Computed values

Task: estimate the r2SCAN+rVV10 result for Sr5Cd2Sb5F [Cmcm, #63].
Answer: distance between the nearest strontium and fluorine atoms 2.51 angstrom, shortest Sb–Sb distance 2.82 angstrom, distance between the nearest cadmium and antimony atoms 2.87 angstrom and distance between the nearest strontium and antimony atoms 3.30 angstrom

Task: estimate the r2SCAN result for Mg4Hf [I4/mmm, #139].
Answer: average Bader volume of Mg 17.2 Å3 and average Bader volume of Hf 40.9 Å3

Task: estimate the r2SCAN result for ZrCrAs2 [P-3m1, #164].
Answer: Drude plasma energy ħΩ_p 3.05 eV, RMS Fermi velocity 4.20 ×10⁵ m/s, product of electrical resistivity ρ and carrier mean free path λ 23.5 ×10⁻¹⁶ Ω m², lowest free-carrier plasma energy 2.13 eV, largest principal value of ωp 3.42 eV and ρλ product along the best axis 18.1 ×10⁻¹⁶ Ω m²

Q: What does HSE06 give for SrCaRhP [Amm2, #38]?
A: The computed bandgap energy is 0.00 eV.

Q: What does r2SCAN give for RaAc2PdO5 [P4/mbm, #127]?
A: The me* (DOS) is 15 m₀, the effective density of states in the conduction band at room temperature is 1.4e+21 cm⁻³, the energy distance from the lowest conduction band to the next is 0.00 eV, the hole mass is 3.5 m₀, the effective hole mass for density of states calculations is 5.8 m₀ and the effective density of states in the valence band at room temperature is 3.5e+20 cm⁻³.

Q: What does r2SCAN give for ScZrIr2 [P4/mmm]?
A: The rigidity modulus is 71.2 GPa, the E-modulus is 189 GPa, the Poisson ratio is 0.33, the density is 12.6 g cm⁻³, the bulk modulus under hydrostatic loading is 183 GPa and the elastic anisotropy (universal index) is 0.04.

Q: What does r2SCAN give for Sr3Ag4Sn4 [Immm, #71]?
A: The EFG Vzz (Ag) is -3.19 ×10²¹ V/m² and the ηQ(Ag) is 0.71.

Q: What does HSE06 give for Li4Sc3GaS8 [R-3m, #166]?
A: The computed bandgap energy is 1.67 eV.

Task: estimate the r2SCAN+rVV10 result for Bi3AsSe2 [C2/c].
Answer: average Bader volume of Bi 26.9 Å3, average Bader volume of As 26.6 Å3 and average Bader volume of Se 28.3 Å3

Q: What does r2SCAN give for Mg3Ni2In4 [C2/m, #12]?
A: The CIELAB lightness L* is 85, the a* (CIELAB colour) is 1, the b* (CIELAB color) is 0.00 and the CIE 1976 a,b chroma is 1.

Task: estimate the r2SCAN result for Au5Ga2Sn2 [C2/m, #12].
Answer: interband contribution to ε2 at 3 eV 9.9 and interband contribution to ε2 at 5 eV 4.4

Task: estimate the r2SCAN+SOC result for InIBr [C2].
Answer: VB spin splitting 28 meV, valence-band spin-splitting coefficient α 0.39 eV Å and magnitude of the conduction-band spin splitting 94 meV

Task: estimate the r2SCAN result for Cu2ZrGa [P63/mmc, #194].
Answer: 11 component of the elastic stiffness tensor in Voigt notation 229 GPa, 12 component of the elastic stiffness tensor in Voigt notation 105 GPa, 13 component of the elastic stiffness tensor in Voigt notation 93.3 GPa, 33 component of the elastic stiffness tensor in Voigt notation 227 GPa and 44 component of the elastic stiffness tensor in Voigt notation 65.6 GPa

Task: estimate the r2SCAN+U result for KFeMo2O8 [P-3m1, #164].
Answer: compression modulus 40 GPa

Task: estimate the r2SCAN result for SrGe2O5 [P-1, #2].
Answer: 45 component of the elastic stiffness tensor in Voigt notation 27.3 GPa, 46 component of the elastic stiffness tensor in Voigt notation 7.7 GPa and 56 component of the elastic stiffness tensor in Voigt notation 11.2 GPa

Task: estimate the r2SCAN+U result for CaLaCrTaO6 [Pc, #7].
Answer: Pugh's ductility index (B/G) 2.11, longitudinal wave speed cL 5.66 km/s, shear-wave speed cs 3.05 km/s, Debye sound velocity vD 3.41 km/s, T_Debye 433 K and κL,min 1.2 W/m-K